When Y4AuZn2Al (R-3m) is calculated with DFT-r2SCAN, the maximum ρλ over the transport axes is 20.7 ×10⁻¹⁶ Ω m².